First-principles data

Within r2SCAN+rVV10, amorphous Sb29Ge8Se53Te10 (remark: a learned potential made the glass) is found to have a vibrational specific heat (harmonic, T = 500 K) of 0.257 J g⁻¹ K⁻¹ and a vibrational specific heat (harmonic, T = 600 K) of 0.258 J g⁻¹ K⁻¹.
a-Te0.71In0.12S0.11Se0.06 was studied in r2SCAN+rVV10 (remark: a learned potential made the glass; the alloy has partly unmixed), where its vibrational specific heat (harmonic, T = 100 K) equals 0.178 J g⁻¹ K⁻¹, its vibrational specific heat (harmonic, T = 150 K) equals 0.198 J g⁻¹ K⁻¹, its vibrational specific heat (harmonic, T = 200 K) equals 0.207 J g⁻¹ K⁻¹, its vibrational specific heat (harmonic, T = 250 K) equals 0.212 J g⁻¹ K⁻¹, its vibrational specific heat (harmonic, T = 300 K) equals 0.215 J g⁻¹ K⁻¹ and its vibrational specific heat (harmonic, T = 400 K) equals 0.218 J g⁻¹ K⁻¹.
amorphous Zr54Hf38Ba8 oxynitride with 25% N was studied in r2SCAN+rVV10 (remark: a learned potential made the glass), where its vibrational specific heat (harmonic, T = 500 K) equals 0.392 J g⁻¹ K⁻¹ and its vibrational specific heat (harmonic, T = 600 K) equals 0.405 J g⁻¹ K⁻¹.
Within r2SCAN, Fe0.73B0.22Mo0.05 metallic glass (remark: a learned potential made the glass) is found to have a vibrational specific heat (harmonic, T = 100 K) of 0.221 J g⁻¹ K⁻¹, a vibrational specific heat (harmonic, T = 150 K) of 0.319 J g⁻¹ K⁻¹, a vibrational specific heat (harmonic, T = 200 K) of 0.379 J g⁻¹ K⁻¹, a vibrational specific heat (harmonic, T = 250 K) of 0.417 J g⁻¹ K⁻¹, a vibrational specific heat (harmonic, T = 300 K) of 0.442 J g⁻¹ K⁻¹ and a vibrational specific heat (harmonic, T = 400 K) of 0.472 J g⁻¹ K⁻¹.
Within r2SCAN+rVV10, a-Sn0.7Si0.3Ox (remark: a learned potential made the glass) is found to have a vibrational specific heat (harmonic, T = 100 K) of 0.174 J g⁻¹ K⁻¹, a vibrational specific heat (harmonic, T = 150 K) of 0.260 J g⁻¹ K⁻¹, a vibrational specific heat (harmonic, T = 200 K) of 0.330 J g⁻¹ K⁻¹, a vibrational specific heat (harmonic, T = 250 K) of 0.384 J g⁻¹ K⁻¹, a vibrational specific heat (harmonic, T = 300 K) of 0.426 J g⁻¹ K⁻¹ and a vibrational specific heat (harmonic, T = 400 K) of 0.484 J g⁻¹ K⁻¹.
amorphous silicon boron calcium oxynitride (Si0.58B0.21Ca0.21O1.045N0.427) was studied in r2SCAN+rVV10 (remark: a learned potential made the glass), where its vibrational specific heat (harmonic, T = 500 K) equals 0.972 J g⁻¹ K⁻¹ and its vibrational specific heat (harmonic, T = 600 K) equals 1.04 J g⁻¹ K⁻¹.
a-Ti0.57Te0.43Ox was studied in r2SCAN+rVV10 (remark: a learned potential made the glass), where its vibrational specific heat (harmonic, T = 100 K) equals 0.205 J g⁻¹ K⁻¹, its vibrational specific heat (harmonic, T = 150 K) equals 0.307 J g⁻¹ K⁻¹, its vibrational specific heat (harmonic, T = 200 K) equals 0.387 J g⁻¹ K⁻¹, its vibrational specific heat (harmonic, T = 250 K) equals 0.447 J g⁻¹ K⁻¹, its vibrational specific heat (harmonic, T = 300 K) equals 0.492 J g⁻¹ K⁻¹ and its vibrational specific heat (harmonic, T = 400 K) equals 0.549 J g⁻¹ K⁻¹.
Within r2SCAN+rVV10, a-In0.57Ge0.22Sn0.13Si0.08O1.72 (remark: a learned potential made the glass) is found to have a vibrational specific heat (harmonic, T = 100 K) of 0.174 J g⁻¹ K⁻¹, a vibrational specific heat (harmonic, T = 150 K) of 0.255 J g⁻¹ K⁻¹, a vibrational specific heat (harmonic, T = 200 K) of 0.317 J g⁻¹ K⁻¹, a vibrational specific heat (harmonic, T = 250 K) of 0.364 J g⁻¹ K⁻¹, a vibrational specific heat (harmonic, T = 300 K) of 0.399 J g⁻¹ K⁻¹ and a vibrational specific heat (harmonic, T = 400 K) of 0.446 J g⁻¹ K⁻¹.
a-La0.59Si0.3Al0.11O1.65 was studied in r2SCAN+rVV10 (remark: a learned potential made the glass), where its vibrational specific heat (harmonic, T = 100 K) equals 0.191 J g⁻¹ K⁻¹, its vibrational specific heat (harmonic, T = 150 K) equals 0.271 J g⁻¹ K⁻¹, its vibrational specific heat (harmonic, T = 200 K) equals 0.330 J g⁻¹ K⁻¹, its vibrational specific heat (harmonic, T = 250 K) equals 0.374 J g⁻¹ K⁻¹, its vibrational specific heat (harmonic, T = 300 K) equals 0.408 J g⁻¹ K⁻¹ and its vibrational specific heat (harmonic, T = 400 K) equals 0.454 J g⁻¹ K⁻¹.
amorphous Si62Mg17Ba11Al10 oxynitride with 20% N was studied in r2SCAN+rVV10 (remark: a learned potential made the glass), where its vibrational specific heat (harmonic, T = 100 K) equals 0.227 J g⁻¹ K⁻¹, its vibrational specific heat (harmonic, T = 150 K) equals 0.356 J g⁻¹ K⁻¹, its vibrational specific heat (harmonic, T = 200 K) equals 0.465 J g⁻¹ K⁻¹, its vibrational specific heat (harmonic, T = 250 K) equals 0.555 J g⁻¹ K⁻¹, its vibrational specific heat (harmonic, T = 300 K) equals 0.629 J g⁻¹ K⁻¹ and its vibrational specific heat (harmonic, T = 400 K) equals 0.737 J g⁻¹ K⁻¹.
amorphous Si75Zr25 oxynitride with 40% N was studied in r2SCAN+rVV10 (remark: a learned potential made the glass), where its vibrational specific heat (harmonic, T = 100 K) equals 0.196 J g⁻¹ K⁻¹, its vibrational specific heat (harmonic, T = 150 K) equals 0.320 J g⁻¹ K⁻¹, its vibrational specific heat (harmonic, T = 200 K) equals 0.427 J g⁻¹ K⁻¹, its vibrational specific heat (harmonic, T = 250 K) equals 0.517 J g⁻¹ K⁻¹, its vibrational specific heat (harmonic, T = 300 K) equals 0.591 J g⁻¹ K⁻¹ and its vibrational specific heat (harmonic, T = 400 K) equals 0.700 J g⁻¹ K⁻¹.
Within r2SCAN+rVV10, a-Hf0.93Al0.07Ox (remark: a learned potential made the glass) is found to have a vibrational specific heat (harmonic, T = 500 K) of 0.330 J g⁻¹ K⁻¹ and a vibrational specific heat (harmonic, T = 600 K) of 0.341 J g⁻¹ K⁻¹.
Within r2SCAN+rVV10, a-Se0.52As0.39Ge0.09 (remark: a learned potential made the glass) is found to have a vibrational specific heat (harmonic, T = 100 K) of 0.222 J g⁻¹ K⁻¹, a vibrational specific heat (harmonic, T = 150 K) of 0.267 J g⁻¹ K⁻¹, a vibrational specific heat (harmonic, T = 200 K) of 0.289 J g⁻¹ K⁻¹, a vibrational specific heat (harmonic, T = 250 K) of 0.301 J g⁻¹ K⁻¹, a vibrational specific heat (harmonic, T = 300 K) of 0.308 J g⁻¹ K⁻¹ and a vibrational specific heat (harmonic, T = 400 K) of 0.315 J g⁻¹ K⁻¹.
Within r2SCAN, Co0.69P0.2Mo0.06B0.05 metallic glass (remark: a learned potential made the glass) is found to have a vibrational specific heat (harmonic, T = 500 K) of 0.448 J g⁻¹ K⁻¹ and a vibrational specific heat (harmonic, T = 600 K) of 0.454 J g⁻¹ K⁻¹.
Within r2SCAN, Co0.64B0.15Fe0.12Zr0.09 metallic glass (remark: a learned potential made the glass) is found to have a vibrational specific heat (harmonic, T = 500 K) of 0.439 J g⁻¹ K⁻¹ and a vibrational specific heat (harmonic, T = 600 K) of 0.445 J g⁻¹ K⁻¹.
Within r2SCAN+rVV10, a-Si-N (32 at.% N, balance Si, 2.447 g/cm3) (remark: a learned potential made the glass) is found to have a vibrational specific heat (harmonic, T = 500 K) of 0.899 J g⁻¹ K⁻¹ and a vibrational specific heat (harmonic, T = 600 K) of 0.941 J g⁻¹ K⁻¹.